La5PtSe4 (space group I4/mmm, No. 139) by r²SCAN → electron phonon coupling lambda 0.49, three lowest branches share of lambda 49 %, superconducting temperature 0.47 K, superconducting temperature anisotropic 0.80 K, superconducting temperature by McMillan's formula 0.56 K, superconducting temperature by Allen and Dynes formula 0.58 K
BaMnPtO6 (space group P312, No. 149) by r²SCAN (remark: without LO-TO splitting) → highest zone-center phonon 673 cm-1
Sr3Cu2Fe2O5Se2 (space group I4/mmm, No. 139) by r²SCAN → vibrational free energy (50 K) 42 meV/atom, vibrational free energy (100 K) 39 meV/atom, vibrational free energy (200 K) 22 meV/atom, vibrational free energy (298 K) -4 meV/atom, vibrational free energy (600 K) -125 meV/atom, vibrational free energy (1000 K) -344 meV/atom
Be2PN3 (space group Cmc21, No. 36) by r²SCAN → electronic permittivity 4.35, ionic permittivity 4.33, refractive index 2.08, birefringence 0.050, reflectance below the gap 0.124, electronic polarisability 5.90 Å³ per formula unit
AlSiAsS (space group P3m1), at 300 K by r2SCAN+rVV10 → cubic forces at classical thermal displacements percent of harmonic 16, four phonon percent of heat carrying phonons scattering 7, tunnelling percent of conductivity 0.00
CuCrF5 (space group C2/c, No. 15) by r2SCAN+U → formation energy -2.47 eV/atom
CaMg2As2 (space group P-3m1, No. 164) by r²SCAN → vibrational free energy (50 K) 35 meV/atom, vibrational free energy (100 K) 32 meV/atom, vibrational free energy (200 K) 16 meV/atom, vibrational free energy (298 K) -11 meV/atom, vibrational free energy (600 K) -134 meV/atom, vibrational free energy (1000 K) -358 meV/atom
Ti3O3N2 (space group Cmc21, No. 36) by r²SCAN → computed band gap 2.16 eV
ilmenite-type CdGeO3 by r²SCAN → electron Frohlich coupling 1.10, electron polaron binding 75 meV, electron polaron mass 0.28 m_e, mean longitudinal polar phonon 67 meV
HgGa4P4Se (space group R3m, No. 160) by r²SCAN → formation energy -0.45 eV/atom
C10H6CoN6NaO8 (space group P-1, No. 2) by r2SCAN+rVV10 → rms displacement at 298 K (C, a) 0.139 Å, rms displacement at 298 K (C, b) 0.141 Å, rms displacement at 298 K (C, c) 0.132 Å, rms displacement at 298 K (O, a) 0.159 Å, rms displacement at 298 K (O, b) 0.164 Å, rms displacement at 298 K (O, c) 0.144 Å
Bi7Ta3O18 (space group P1, No. 1) by r²SCAN → powder d 1.48 pm/V, largest d with pump and harmonic polarised alike 2.51 pm/V, Miller ratio 0.015 pm/V